First-principles data

## zinc monoxide, arsenic incorporated on the zinc sublattice, q = +3
r²SCAN results
As displacement from the ideal lattice site: 0.01 Å

## 4H-carborundum, arsenic incorporated on the carbon sublattice, polytype: 4H, site: C (hexagonal), charge: +1 e
r²SCAN results
As displacement from the ideal lattice site: 0.01 Å